| crystal | symmetry | theory | volume [Å3/atom] |
|---|---|---|---|
| Ni4Al5 | I4/mmm | r²SCAN | 12.2 |
| Co3Mn4O14 | Cc | r²SCAN+U+rVV10 | 10.6 |